hybrid DFT (HSE06) gives the orthorhombic InPd4Sb3 (010) surface [Imm2] (16.8 Å film) an E_vac − EF of 4.97 eV.

r2SCAN+SOC gives tetragonal CaRuCuSi2 [I-4m2] a density of electronic states g(E) within roughly 0.2 eV on either side of the Fermi level of 0.519 states/eV per atom.

hybrid DFT (HSE06) gives a neutral vacancy on the antimony sublattice (site 3 of 4) in triclinic In3Al3P2Sb4 [P1] (24-atom cell, from the pure elements) (remark: doubtful: it includes the strain energy of another functional's geometry) an E_form of 2.65 eV.

DFT (LDA) predicts that monoclinic Zr2TiRuN4 [P2_1/m] has a density of electronic states g(E) within roughly 0.4 eV on either side of the Fermi level of 0.277 states/eV per atom.

PBEsol+DMFT gives vanadium replacing silicon in gupeiite (Fe3Si) (1 in 8) a largest paramagnetic-state d-shell local moment at long times of 2.383 Bohr magnetons and a largest instantaneous d-electron local moment of 2.633 Bohr magnetons.

GAM predicts that silver replacing palladium in tetragonal HfPdCu [P4/nmm] (1 in 8) has a density of electronic states g(E) within roughly 0.4 eV on either side of the Fermi level of 0.432 states/eV per atom.

vdW-DF3-opt1 predicts that the tetragonal NbRhPtCu (100) surface [I-4m2] (3.9 Å film) has a calculated Eg of 0.00 eV.

mBJ predicts that monoclinic Y2InGaAl3N7 [Cm] has an electron band mass of 0.36 m0.

DFT (PBEsol) predicts that orthorhombic Cd2GaNO2 [Cmc2_1] has an electron band mass of 0.08 m0.

AM05 predicts that Hf6N5 [C2/m] has a density of electronic states g(E) within roughly 0.4 eV on either side of the Fermi level of 0.337 states/eV per atom.

DFT (LDA) gives a neutral vacancy on the oxygen sublattice (site 7 of 7) in triclinic Na2S2O7 [P-1] (44-atom cell, from the pure elements) (remark: doubtful: it includes the strain energy of another functional's geometry) an E_form of 2.71 eV.

DFT (PBEsol) predicts that the monoclinic Mn2TiS4 (010) surface [Cm] (6.4 Å film) has a density of electronic states g(E) within roughly 0.2 eV on either side of the Fermi level of 0.509 states/eV per atom, a spin polarisation of the electronic states near the Fermi level of -15.49 % and a maximum site-projected spin moment of 3.177 Bohr magnetons.